First-principles data

- bare CoSi2(111), ending in a Si-Co-Si trilayer, ordered monolayer of the phosphonic acid C4H11O3P (R-PO(OH)2 → RPO3H* + ½ H2, R = butyl): r²SCAN+rVV10 on rev-vdW-DF2 geometries (remark: not checked against measurements; a small difference, which magnifies errors; at one density or more, a packing that reacted further is lower, so the layer may not last; at one density or more, a proton has passed between the heads, so the equation gives their average form; at one density or more, includes a rearrangement of the surface) reaction energy per added molecule (on going from 3.28 to 4.10 per nm², negative if favourable) -2.1 eV
- HfZrO4 (space group Pc), interstitial O, net spin 1 μB at charge +1 and 0 μB at charge 0: hybrid DFT (HSE06) (remark: one charge is never the lowest (negative U)) mass-weighted displacement ΔQ between the charge states (+1/0) 2.70 amu^½ Å, largest displacement of an atom between the charge states (+1/0) 0.21 Å
- H_i point defect near the interface of a-Y$_{2}$O$_{3}$ on a-SiO$_{2}$, 3.9 Å deep in the amorphous SiO$_{2}$ measured from interface #1, number of bonds: 1 to O for charge +1 e, 1 to Si for charge -1 e: TASK (remark: one site in one model; its depth differs with its charge; the same calculation in HSE06 missed its lab check) effective correlation energy U (charge 0) -0.46 eV
- ZnInGaO$_{4}$ (indium gallium zinc oxide) (space group R3m, #160), Cr$_{\mathrm{Zn}}$, ordered model, q = +2, spin moment 2 μ$_{B}$, without phonon-carrier scattering, n$_{def}$ = 1×10²⁰ cm⁻³: r²SCAN + T-matrix and Boltzmann transport (remark: this method missed its lab check on dopants that give free carriers; the defect's scattering is probably a little low; leaves out scattering by the defect's spin or reorientation; the real, disordered material conducts heat much less well) mean phonon-defect scattering rate (0.5 THz) 0.016 ns⁻¹, mean phonon-defect scattering rate (1.5 THz) 3.3 ns⁻¹